4-layer GaSe stack in AbbA BccB CaaC BccB stacking order, sites labeled bottom to top, uppercase for anions and lowercase for cations by rev-vdW-DF2 (remark: not checked against measurements; sensitive to the choice of valence shells) => perpendicular separation of neighbouring atomic planes across the gap between layers 1 and 2 from the bottom 3.212 Å, perpendicular separation of neighbouring atomic planes across the gap between layers 2 and 3 from the bottom 3.209 Å, perpendicular separation of neighbouring atomic planes across the gap between layers 3 and 4 from the bottom 3.211 Å